First-principles data

According to HSE06+D3, GeIn2Na2S6 in Cc has a magnetization M of 0.00 μ_B/atom.
According to r²SCAN, NbPt2 intermetallic in Immm has a ρ of 16.90 g cm⁻³, a formation energy with respect to competing phases of -47 meV/atom, a cohesive energy E_c of 6.68 eV/atom and a D(E_F) of 0.54 per eV per atom.
According to HSE, TaBO4 in I41/amd has a theoretical minimum vertical gap between the valence and conduction bands of 5.25 eV.
According to r²SCAN, lanthanum ruthenium silicide (LaRu2Si2) in I4/mmm has a cell volume per atom of 17.9 Å³ per atom.
At the HSE level, BiLiO4Si in Pnma shows a theoretical minimum vertical gap between the valence and conduction bands of 5.00 eV, a theoretical SOC-corrected band gap of 4.10 eV and a ρ of 5.81 g cm⁻³.
According to r²SCAN, VCu intermetallic in P21/m has a magnetization M of 0.00 μ_B/atom.
At the r²SCAN level, 2Ha-tantalum diselenide shows a minimum plasma energy over polarizations of 1.06 eV, a ratio of the second-largest to the largest principal plasma energy of 1, a solar absorptivity of a planar surface of 70 %, a light transmittance τ_v of a layer of thickness 10 nm under daylight illumination of 65 %, a plasmonic quality factor −ε_1/ε_2 at 633 nm of 0.00 and a reflectance (633 nm) of 23 %.
According to r²SCAN, the (051) surface of Ag3Cd2 in Fdd2 has an E_surf of 0.90 J m⁻².
At the r2SCAN+rVV10 level, a (021)-oriented surface of CdCu2GeSeTe3 in Cm (remark: may be polar) shows an E_surf of 0.52 J m⁻².
At the r2SCAN+rVV10 level, In4SSe3 in R3m shows a ρ of 5.28 g cm⁻³, a formation energy with respect to competing phases of 8 meV/atom and a cohesive energy E_c of 3.38 eV/atom.
At the a photodiode's simulation (drift-diffusion from r2SCAN and HSE06, with an input set by hand) level, AlInS2Se in Cc (wavelength: 193, thickness: 2000, diameter: 80, bias: 5, gap: HSE06, bands: semilocal, electron mobility: 200) (remark: with an input set by hand) shows a photodiode cut-off frequency of 7.90 GHz, a QE (λ = 193 nm) of 100 %, a bandwidth-efficiency product of 7.90 GHz and a saturation current density J_sat of 487.3 A/cm².
According to r²SCAN, TiTa3C4 in I4/mmm has a cell volume per atom of 10.9 Å³ per atom.
According to AMSET without the carriers' screening of phonons (r2SCAN's bands fitted to HSE06's, with spin-orbit coupling), O16SiSn7 in Immm has an AMSET electron drift mobility at T = 900 K of 22 cm² V⁻¹ s⁻¹, a maximum n-type power factor at 900 K (AMSET) of 2.5 μW/(cm K²), an AMSET thermopower at n = 10¹⁹ cm⁻³ and T = 900 K of -243 μV/K, a maximum n-type thermoelectric figure of merit at 900 K for an assumed κ_L of 0.19, an electron drift mobility along the second-best axis at T = 900 K from AMSET of 20 cm² V⁻¹ s⁻¹ and a Fröhlich scattering rate for electrons in the pristine material at 900 K of 297.9 per ps.
According to Boltzmann equation in r2SCAN+rVV10, Mg2SeTe in R3m (temperature: 500) has a BTE-calculated mean phonon thermal conductivity κ_ph at 500 K using the r²SCAN functional of 6.54 W/(m K), a minimum over directions of the lattice thermal conductivity κ_l at 500 K from r2SCAN Boltzmann transport of 5.58 W/(m K), a lattice thermal conductivity anisotropy ratio κ_max/κ_min at 500 K (BTE, r2SCAN) of 1.26, an average relative linewidth ⟨Γ/ω⟩ at 500 K from the r2SCAN phonon Boltzmann equation of 1.85 % and a wave-like tunneling fraction of the lattice thermal conductivity at 500 K from the Boltzmann transport equation with r2SCAN of 1.17 %.
At the r2SCAN+rVV10 level, CaSb2 (calcium diantimonide) in C2/m shows a magnetization M of 0.00 μ_B/atom.
At the r2SCAN+rVV10 level, Sn5SbTe4 in R-3m shows a ΔE_f of -0.22 eV/atom.